DFT results

r2SCAN ΔSCF on HSE06 geometries gives a Si atom (bonded to 1 O at 1.63 Å, 1 F at 1.77 Å and 2 Si at 2.32 Å; bonded to the added F; 1.1 Å into the Si from the interface) at a regular Si-Si bond with added F (charge +1; 0.2 Å into the amorphous SiO2 from the interface) in a stack of Si(001)–SiO2 interface (remark: atoms' shifts narrowly missed their lab check; one small model of the interface; the frozen core made Si's shifts 12% too large in test molecules) a core-level Si 2p binding-energy shift (relative to the same atom without the defect) of 1.90 eV.